r2SCAN+D3(BJ) predicts that N incorporated on the S sublattice in AuAg2S2 (space group I4/mmm) (1-in-10 replacement) has a lattice parameter a of 3.554 Å, a unit cell dimension c of 15.39 Å, a ⟨dNN⟩ (dopant site, 5-fold coordination) of 2.245 Å and a ΔV_atom/V_atom of -3.478 %.
r2SCAN gives In substituting for Ga in Zn2Ga (space group I4/mmm) (1 in 9) a lattice parameter a of 3.629 Å, a unit cell dimension c of 7.429 Å, a ⟨dNN⟩ (dopant site, 10-fold coordination) of 2.850 Å and a ΔV_atom/V_atom of 2.038 %.
r2SCAN gives Hf2TaGe6 (space group C222) a lattice parameter a of 5.044 Å, a b of 8.789 Å, a unit cell dimension c of 6.901 Å, a density ρ of 10.57 g/cm3, a mean distance to the closest neighbouring atom of 2.701 Å and a minimum interatomic distance of 2.690 Å.
r2SCAN gives Sc incorporated on the Zr sublattice in ZrNbV4 (space group F-43m) (1-in-4 replacement) a lattice parameter a of 7.228 Å, a ⟨dNN⟩ (dopant site, 16-fold coordination) of 3.027 Å and a ΔV_atom/V_atom of -0.057 %.
r2SCAN+D3(BJ) gives Bi incorporated on the S sublattice in SnS2 (space group C2/m) (1-in-24 replacement) a lattice parameter a of 10.71 Å, a b of 6.466 Å, a unit cell dimension c of 6.168 Å, a ⟨dNN⟩ (dopant site, 2-fold coordination) of 2.883 Å and a ΔV_atom/V_atom of 2.005 %.
HSE06 predicts that TlCdCrCl6 (space group P312) has a lattice parameter a of 6.563 Å, a unit cell dimension c of 7.122 Å, a density ρ of 3.635 g/cm3, a mean distance to the closest neighbouring atom of 2.493 Å and a minimum interatomic distance of 2.362 Å.
r2SCAN predicts that W incorporated on the Zr sublattice (site 3 of 3) in HfZr5P6 (space group C2/m) (1-in-15 replacement) has a lattice parameter a of 6.445 Å, a b of 11.18 Å, a unit cell dimension c of 6.445 Å, a ⟨dNN⟩ (dopant site, 6-fold coordination) of 2.568 Å and a ΔV_atom/V_atom of -0.918 %.
r2SCAN predicts that Zr incorporated on the Sc sublattice in Sc2SbTe (space group R-3m) (1-in-14 replacement) has a lattice parameter a of 4.154 Å, a unit cell dimension c of 20.51 Å, a ⟨dNN⟩ (dopant site, 6-fold coordination) of 2.964 Å and a ΔV_atom/V_atom of -0.038 %.
r2SCAN+D3(BJ) gives Br incorporated on the S sublattice (site 2 of 2) in ordered Hf0.75Ti0.25SSe (space group P-3m1) (1-in-12 replacement) a lattice parameter a of 3.642 Å, a unit cell dimension c of 24.17 Å, a ⟨dNN⟩ (dopant site, 3-fold coordination) of 2.807 Å and a ΔV_atom/V_atom of 0.622 %.
r2SCAN gives Y6AlTe2 (space group P-62m) a lattice parameter a of 8.297 Å, a unit cell dimension c of 4.267 Å, a density ρ of 5.324 g/cm3, a mean distance to the closest neighbouring atom of 3.121 Å and a minimum interatomic distance of 2.940 Å.
r2SCAN predicts that Ti incorporated on the Nb sublattice (site 1 of 3) in Nb5WC2N4 (space group Imm2) (1-in-10 replacement) has a lattice parameter a of 2.958 Å, a b of 17.09 Å, a unit cell dimension c of 5.125 Å, a ⟨dNN⟩ (dopant site, 6-fold coordination) of 2.221 Å and a ΔV_atom/V_atom of -0.788 %.
r2SCAN predicts that InGa5Sb6 (space group R3) has a lattice parameter a of 7.569 Å and a unit cell dimension c of 21.63 Å.